Simulation summary

The initial uptake of bis(ethylcyclopentadienyl)ruthenium after the inhibitor (dimethylamino)trimethylsilane (100 Pa; a full layer wherever it stays) on bare Ru(0001) versus 4H-SiC(0001), with one H on each top Si atom (precursor pressure at the surface 10 Pa) was studied in transition-state theory on rev-vdW-DF2//r2SCAN+rVV10 (no better than guessing on published processes) (remark: this method missed its lab check on sticking probabilities; first steps on ideal surfaces, not a film's selectivity; this approach missed its lab check on selectivity; uptake on H-terminated SiC is rough; uptake on Ru(0001) is rough), where its log10 of the uptake rate on Ru(0001) over that on H-terminated SiC (150 °C) equals 30.4, its log10 of the uptake rate on Ru(0001) over that on H-terminated SiC (250 °C) equals 24.3 and its log10 of the uptake rate on Ru(0001) over that on H-terminated SiC (350 °C) equals 20.0.